First-principles data

r2SCAN+rVV10 run on adsorbate-free, TiO2-terminated (001) slab of tetragonal SrTiO3, etch step *Ti + *OH + HCl(g) → *Ti-Cl + H2O(g) (HCl turning OH into H2O, with its Cl going to Ti; once the site has reacted with 1 HCl), 1.21 nm² cell finished: Ti-Cl distance at the transition state (a bond that the reaction forms) = 2.66 Å, O-H distance at the transition state (a bond that the reaction forms) = 1.56 Å, Cl-H distance at the transition state (a bond that the reaction breaks) = 1.38 Å, O-Sr distance at the transition state (a bond that the reaction breaks, shorter of two) = 2.88 Å, O-Sr distance at the transition state (a bond that the reaction breaks, longer of two) = 3.04 Å, O-Ti distance at the transition state (a bond that the reaction breaks, shorter of two) = 2.17 Å
optB88-vdW//rev-vdW-DF2 run on PO* on Si-terminated IrSi(011) (setting with b < a < c) (remark: the same calculation in rev-vdW-DF2 missed its lab check) finished: formation energy (against H2O(g), PH3(g) and H2(g)) = -1.93 eV
one-shot HSE06 on r2SCAN+rVV10 orbitals and geometries run on free-standing wz-ZnO(10-10) (bulk space group P6_3mc, thickness of 6 cation layers), 2×1 cell, with 2 × (O replaced by 2 F) on each face per 34 Å² cell (remark: this method missed its lab check; the k-mesh can miss a band edge) finished: ionisation energy (from the bulk band edge, mean of both faces) = 9.02 eV
a collision-limit estimate on ωB97M-V//PBE0-D3(BJ) run on gas-phase reaction BCl2(NEtMe) → BCl(NEtMe) + Cl (remark: not checked against measurements) finished: log10 of an upper bound on the high-pressure rate constant in s⁻¹ (200 °C) = -39.1, log10 of an upper bound on the high-pressure rate constant in s⁻¹ (300 °C) = -29.2, log10 of an upper bound on the high-pressure rate constant in s⁻¹ (400 °C) = -22.3
transition-state theory on optB88-vdW//r2SCAN+rVV10 run on methyl-functionalized amorphous SiO2 (model of SiOCH) with 2.8 Si-CH3/nm² and 1.4 OH/nm², butanoic acid adsorbed, 1.45 nm² cell (remark: not checked against measurements; one patch of a glass that a learned potential made; the slab may have a lower form) finished: Arrhenius activation energy of molecular desorption (250 °C) = 1.02 eV, log10 of the rate constant of molecular desorption in s⁻¹ (150 °C) = 5.8, log10 of the rate constant of molecular desorption in s⁻¹ (250 °C) = 8.1, log10 of the rate constant of molecular desorption in s⁻¹ (350 °C) = 9.7, log10 of the rate constant of molecular desorption in s⁻¹ (450 °C) = 10.8
transition-state theory on ωB97M-V//r2SCAN+rVV10 run on amorphous HfO2 surface with an OH density of 6.7 nm⁻², reaction Hf(MeCp)2Me2 → Hf(MeCp)2Me* + Me* (Hf(MeCp)2Me2 = dimethylbis(methylcyclopentadienyl)hafnium), 1.19 nm² cell, gas at 10 Pa (remark: r2SCAN+rVV10 missed its lab check on sticking probabilities; a lower path may exist; crowded by its periodic images; one patch of a glass that a learned potential made; other bonds change too; the product can fall back, so it assumes a further step that takes 1 s; with estimated vibrations) finished: log10 of the net rate per site in s⁻¹, ignoring competing reactions (150 °C) = -6.8, log10 of the net rate per site in s⁻¹, ignoring competing reactions (250 °C) = -4.3, log10 of the net rate per site in s⁻¹, ignoring competing reactions (350 °C) = -5.8, log10 of the net rate per site in s⁻¹, ignoring competing reactions (450 °C) = -7.2
r2SCAN with HSE06 band edges run on beta-Si3N4 [P63/m], Ce on Si's site, in the growth that favours it most, with chemical potentials relative to the elements of -3.08 eV for Ce and -1.6 eV for Si (remark: not converged with the cell's size; an unsure finite-size correction; not checked against measurements) finished: formation energy with Fermi level at valence band top (charge -4) = 25.79 eV
rev-vdW-DF2 run on the reaction Al(N(CH3)2)Br* → AlBr* + N(CH3)2* on Al-terminated Al3Ta(110) (remark: this method puts whole depositions too far uphill; the surface itself rearranges) finished: reaction energy (each species adsorbed separately) = 0.64 eV
scalar-relativistic PBE0 run on P + Lu system (two neutral atoms in free space), lowest electronic state found, head-on collision, by centre-of-mass energy (remark: not checked against measurements) finished: distance of closest approach (at 1000 eV) = 0.565 Å, distance of closest approach (at 3000 eV) = 0.3964 Å
transition-state theory on optB88-vdW//r2SCAN+rVV10 run on amorphous Ta2O5 surface with an OH density of 4.7 nm⁻², reaction OH* + BuSH → SBu* + H2O (BuSH = butanethiol), 1.27 nm² cell, gas at 10 Pa (remark: not checked against measurements; one patch of a glass that a learned potential made; the slab has a lower form) finished: Arrhenius activation energy of desorption of the gaseous product (250 °C) = 0.62 eV, log10 of the rate constant of desorption of the gaseous product in s⁻¹ (250 °C) = 10.0
LAK with a full core hole on r2SCAN geometries run on a-InGaZnO4 at a low density of 4.75 g/cm³, O atom (neighbours Ga at 1.82 Å (which has 4 O), Zn at 1.95 Å (4 O), In at 2.08 Å (5 O)), defect-free, quenched sample 4, 1 eV broadening, energy scale calibrated to ZnO's measured peak (remark: such values missed their lab check; a learned potential made the glass) finished: onset of the O K-edge absorption (where the cross-section reaches 0.25 Mb) = 531.75 eV, centroid of the O K-edge absorption (over 528 to 548 eV) = 538.64 eV, peak energy of the O K-edge absorption (1st of 4 peaks) = 533.9 eV, peak energy of the O K-edge absorption (2nd of 4 peaks) = 535.9 eV, peak energy of the O K-edge absorption (3rd of 4 peaks) = 539.3 eV, peak energy of the O K-edge absorption (4th of 4 peaks) = 541.3 eV
r2SCAN+rVV10 run on AlN (wurtzite), La content 33.3% of cation sites, (0001) film at +3% biaxial strain, one quasi-random Al32La16N48 cell (remark: this method missed its lab check) finished: optical permittivity perpendicular to c = 6.01, optical permittivity along c = 5.94
r2SCAN-D4/SMD//B3LYP-D4 with no outer waters run on aqueous conversion of [Sr(NH3)(H2O)8]²⁺ (tricapped trigonal prismatic, singlet) to [Sr(NH3)(H2O)6]²⁺ (capped trigonal prismatic, singlet), balanced by liquid water (remark: not checked against measurements) finished: standard Gibbs energy change at 25 °C = -1.2 kJ/mol
r2SCAN on r2SCAN+rVV10 geometries run on O-precovered Ru(0001) (0.25 ML, hcp sites, 2×2), I atom (bonded to 3 Ru of the surface; one of 3 alike) of reacted SiI4 (split into ISi (on O and Ru) and 3 × I (on Ru)), coverage 0.99 per nm² (remark: other products may be lower) finished: Bader charge of I (ground state) = -0.15 e, Bader charge of I (with the core hole, counting its charge) = 0.10 e, adsorbate's gain of Bader electrons with the core hole (which overstates the charge transfer) = 0.84, range of the initial-state I 3d5/2 shifts over the like atoms (highest less lowest) = 0.19 eV
rev-vdW-DF2 run on MeSH adsorbed on Mo(110), with half a layer of O in threefold hollows (2×1), coverage 0.89 per nm², intact (remark: at best metastable, as a reacted form is lower in r2SCAN+rVV10) finished: shortest bond from adsorbate S to surface Mo = 2.58 Å
r2SCAN on r2SCAN+rVV10 geometries run on a free-standing (101) film of 8 cation layers cut from tetragonal (P42/nmc) Hf0.5Zr0.5O2, indexed on a 3.6 × 3.6 × 5.2 Å cell, Hf and Zr in alternate planes, with 4 H2O taken up on each face per 45 Å² cell (remark: the same calculation in r2SCAN+rVV10 missed its lab check) finished: surface energy (mean of both faces, relative to the crystal and free H2O at 0 K) = -0.32 J/m², energy change from the bare film (per H2O taken up, negative if favorable) = -1.124 eV
LDA run on ZnO (wurtzite), Cd content 25% of cation sites, stress-free, one quasi-random Zn36Cd12O48 cell (remark: not checked against measurements) finished: lattice constant a = 3.278 Å, lattice constant c = 5.262 Å
harmonic transition-state theory on r2SCAN+rVV10//rev-vdW-DF2 run on TaH2* + H* → TaH* + H2* on Si-terminated TaSi2(10-12) (remark: the same calculation in rev-vdW-DF2 missed its lab check on barriers; the surface itself rearranges) finished: log10 of the forward rate constant in s⁻¹ (200 °C, per site at unit coverages) = 1.2, log10 of the forward rate constant in s⁻¹ (300 °C, per site at unit coverages) = 3.5, log10 of the forward rate constant in s⁻¹ (400 °C, per site at unit coverages) = 5.1, log10 of the backward rate constant in s⁻¹ (300 °C, per site at unit coverages) = 8.9
r2SCAN run on amorphous indium gallium zinc oxide with an atomic ratio of In:Ga:Zn = 1:3:2, O atom (bonded to 1 In and 2 Ga; 3.66 Å from the defect) at interstitial H (charge +1; as a hydroxyl; nearest metals Zn at 2.4 Å, Zn at 2.5 Å, Ga at 2.6 Å, Zn at 2.7 Å and In at 2.7 Å) (remark: such values missed their lab check; a learned potential made the glass) finished: quadrupole coupling C_Q of ¹⁷O = 4.55 MHz, field-gradient asymmetry η = 0.46
harmonic transition-state theory on optB88-vdW//rev-vdW-DF2 run on the reaction Rh(C2H5)F* → RhF* + C2H5* on Al/Rh-terminated RhAl(110) (remark: the same calculation in rev-vdW-DF2 missed its lab check on barriers; further bonds break past the saddle) finished: log10 of the forward rate constant in s⁻¹ (200 °C) = 4.3, log10 of the forward rate constant in s⁻¹ (300 °C) = 5.8, log10 of the forward rate constant in s⁻¹ (400 °C) = 6.9, log10 of the backward rate constant in s⁻¹ (300 °C, per site at unit coverages) = 11.4
HSE06 run on Mg2Rh5GeB2 [P4/mbm, tetragonal], r2SCAN structure finished: product ρλ of resistivity and mean free path (constant mean free path, along a) = 37.5 ×10⁻¹⁶ Ω m², product ρλ of resistivity and mean free path (constant mean free path, along c) = 20.6 ×10⁻¹⁶ Ω m², product ρλ of resistivity and mean free path (constant mean free path, from the conductivity's mean over directions) = 29.5 ×10⁻¹⁶ Ω m²
rev-vdW-DF2 run on SiN(ads) on Ir(111) finished: shortest bond from adsorbate N to surface Ir = 2.00 Å, shortest bond from adsorbate Si to surface Ir = 2.47 Å, N-Si bond length within the adsorbate = 1.83 Å
r2SCAN with HSE06 band edges run on hafnon (hafnium orthosilicate), substitutional Zn impurity at the Hf site (Zn_Hf), with the pure elements as reservoirs (remark: not checked against measurements) finished: formation energy with Fermi level in mid gap = 7.55 eV, most stable charge with Fermi level in mid gap = -2 e
DD-RSH-CAM run on AlSb [F-43m], Zr on Al's site (remark: this method missed its lab check on levels) finished: zero phonon line (electron capture at charge +1) = 0.96 eV, relaxation energy (electron capture at charge +1) = 0.08 eV, emission peak if radiative (electron capture at charge +1) = 0.88 eV, emission width at 300 K (electron capture at charge +1) = 0.15 eV
HSE06 on r2SCAN geometries run on GaAs:Si (F-43m, [Si] = 1.4×10²¹ cm⁻³, 6.25% of the As sublattice), periodic array of neutral dopants, at the undoped r2SCAN lattice, no spin-orbit coupling (remark: not checked against measurements) finished: dopant scattering potential for holes (rms matrix element times cell volume, between states 0.78 Å⁻¹ apart and 0.29 eV from the band edge) = 87 eV Å³
r2SCAN+rVV10 run on Rh adatom on free-standing 1L 1H-WS2 with one V_W point defect, where it lands (remark: this method missed its lab check) finished: distance from the sheet's mid-plane = 2.31 Å
PBEsol + dilute-defect thermodynamics run on titanium trialuminide (Al3Ti) [I4/mmm, tetragonal], 0.2 at.% excess Al, D022 structure (remark: the same calculation in r2SCAN missed its lab check on diffusion in compounds) finished: effective activation energy at 300 °C of diffusion by the Al vacancy, formation plus migration (along c) = 3.86 eV, effective activation energy at 300 °C of diffusion by the Al antisite-vacancy pair, formation plus migration (along c) = 4.58 eV, effective activation energy at 300 °C of diffusion by the Ti antisite-vacancy pair, formation plus migration (along c) = 6.68 eV, effective activation energy at 300 °C of diffusion by the Al interstitial, formation plus migration (along c) = 3.54 eV, effective activation energy at 300 °C of diffusion by the Ti interstitial, formation plus migration (along c) = 6.42 eV
rev-vdW-DF2 run on Si3H8(ads) → SiH3SiH2(ads) + SiH3(ads) on TiSi(210) (Si termination, cell axes b < c < a) (remark: not checked against measurements; an adsorbate has partly split) finished: reaction energy (each species adsorbed separately) = -0.59 eV
LAK ΔSCF on r2SCAN geometries run on amorphous gallium zinc oxide with an atomic Ga:Zn ratio of 1:2, Zn atom (neighbours O at 1.88, 1.89 and 1.93 Å; nearest metal Ga at 2.91 Å; 2.44 Å from the defect) at interstitial H (charge +1; as a hydroxyl; nearest metals Ga at 2.4 Å, Zn at 2.4 Å, Zn at 2.4 Å, Zn at 2.7 Å and Zn at 2.9 Å) (remark: not checked against measurements; a learned potential made the glass; includes a lasting rearrangement of the glass; without the cell's charged background, about 0.2 eV higher per unit of positive charge) finished: core-level Zn 2p binding-energy shift (relative to its element's mean in the defect-free film) = 1.07 eV
PBEsol + Boltzmann transport run on titanium tin carbide MAX phase (remark: the same calculation in r2SCAN missed its lab check) finished: phonon-limited resistivity at 373 K (along a) = 14.2 μΩ cm, phonon-limited resistivity at 373 K (along c) = 32.6 μΩ cm, phonon-limited resistivity at 373 K (averaged over directions) = 17.5 μΩ cm
r2SCAN run on Mn replacing Ni at the coincidence interface of NiAl(110) with O-terminated α-quartz SiO2(0001), substituting on the most compressed Ni site, one solute atom per 1.74 nm², matched at 15:8 surface cells, rotated by 30°, SiO2 strained by 2.9% and 0.8% (remark: not checked against measurements; an idealized interface, with no sites tried inside the SiO2; the partner has distorted) finished: segregation energy from a substitutional site in bulk NiAl (negative if bound) = -0.45 eV
r2SCAN run on amorphous indium gallium zinc oxide with an atomic ratio of In:Ga:Zn = 4:2:3, O atom (bonded to 2 In and 1 Zn; to 3 In and 1 Zn without the defect; 2.52 Å from the defect) at an O vacancy holding two H (charge +2; as one H on metal and a hydroxyl; the missing O was bonded to 1 In, 1 Ga and 2 Zn; nearest metals Ga at 1.8 Å, Zn at 2.1 Å, In at 2.5 Å, Zn at 2.9 Å and Zn at 3.5 Å) (remark: not checked against measurements; a learned potential made the glass; without the cell's charged background, about 0.2 eV higher per unit of positive charge; with the core hole its sign may differ) finished: initial-state O 1s binding-energy shift (relative to its element's mean in the defect-free film) = 0.60 eV, initial-state O 1s binding-energy shift (relative to the same atom without the defect) = 0.09 eV